Calculated properties

compound, case, theory, remark, result
amorphous oxide of Ga and Zn in the atomic ratio 1:1, "mean spectrum of 8 random O atoms, quenched sample no. 1, free of defects, convolved with a 1 eV broadening function, energies calibrated on the observed peak of ZnO", LAK with a full core hole on r2SCAN geometries, such values missed their lab check; a learned potential made the glass, oxygen K-edge XAS onset (0.25 Mb cross-section threshold) 532.15 eV; absorption-weighted mean photon energy ⟨E⟩ at the O K edge from 528 to 548 eV 538.68 eV; O K-edge XAS peak position (only peak) 534.3 eV
"freestanding Hf0.5Zr0.5O2 membrane with (011) faces and 8 cation layers, derived from the polar oIII polymorph (Pca2_1)", "polar axis: c, ordering: alternate Hf/Zr planes, surface substitution: O → NH, count on each face: 1 per 37 Å² cell", r2SCAN+rVV10, not checked against measurements; it may have no barrier to the lower form; only metastable, "eff. coordination no., cation layer 1 from the positive-polarization side 5.3; eff. coordination no., cation layer 2 from the positive-polarization side 6.5; eff. coordination no., cation layer 3 from the positive-polarization side 6.4; eff. coordination no., cation layer 4 from the positive-polarization side 6.2; eff. coordination no., cation layer 5 from the positive-polarization side 6.6; eff. coordination no., cation layer 6 from the positive-polarization side 6.8"